Simulation summary

crystal  symmetry  system  method  remark  result
IrAl  Pm-3m  randomly distributed N interstitials, 6.1 per 100 lattice sites, initial site selected by a machine-learning potential  DFT (PBEsol)  the interstitials may not be on their most stable site; many interstitials left their starting site  shortest N–N distance 2.50 Å; closest N···Al contact 1.82 Å; closest N···Ir contact 1.97 Å; shortest Al–Al distance 2.74 Å; closest Al···Ir contact 2.38 Å; shortest Ir–Ir distance 2.72 Å
amorphous phase of W72B18N10  -  structure obtained by quenching the liquid  DFT (PBEsol)  a learned potential made the glass  shortest N–N distance 2.48 Å; N–B distance of closest approach 2.39 Å; N–W distance of closest approach 1.96 Å; shortest B–B distance 1.69 Å; B–W distance of closest approach 2.09 Å; shortest W–W distance 2.48 Å